First-principles data

Calculations on PS3Yb in No. 14 with r2SCAN meta-GGA yield a formation energy of -1.22 eV per atom.